Simulation summary

At the PBEsol on HSE06 bands+SOC level, InGaN$_{2}$ in R$\bar{3}$m, #166 shows a μ$_{h}$ (⊥ c, 300 K) of 56.70 cm²/(V s), a μ$_{h}$,c (300 K) of 106.1 cm²/(V s), a longitudinal hole mobility μ$_{h}$ (along the stress, T = 300 K) of 106.1 cm²/(V s) and an average μ$_{h}$ normal to the stress axis at 300 K of 56.70 cm²/(V s).

At the PBEsol on HSE06 bands+SOC level, ScGaN$_{2}$ in R$\bar{3}$m, #166 (remark: doubtful) shows a μ$_{h}$ (⊥ c, 300 K) of 53.26 cm²/(V s), a μ$_{h}$,c (300 K) of 240.9 cm²/(V s), an average hole drift mobility in the plane of strain at 300 K of 53.26 cm²/(V s) and a hole mobility perpendicular to the strained plane at 300 K of 240.9 cm²/(V s).

At the PBEsol on HSE06 bands+SOC level, ScInN2 in P3m1 shows a μ$_{h}$ (⊥ c, 300 K) of 24.66 cm²/(V s), a μ$_{h}$,c (300 K) of 0.225 cm²/(V s), an average hole drift mobility in the plane of strain at 300 K of 24.66 cm²/(V s) and a hole mobility perpendicular to the strained plane at 300 K of 0.225 cm²/(V s).

At the PBEsol on HSE06 bands+SOC level, boron nitride (BN) in P$\bar{6}$m2, #187 shows a μ$_{h}$ (⊥ c, 300 K) of 130.7 cm²/(V s), a μ$_{h}$,c (300 K) of 8.688 cm²/(V s), an average hole drift mobility in the plane of strain at 300 K of 130.7 cm²/(V s) and a hole mobility perpendicular to the strained plane at 300 K of 8.688 cm²/(V s). Measurements on BN (cubic, F-43m) find a hole mobility of 500 cm²/(V s) (300 K) and a hole mobility of 500 cm²/(V s) (300 K, p-type, acceptor concentration 5e18 cm-3).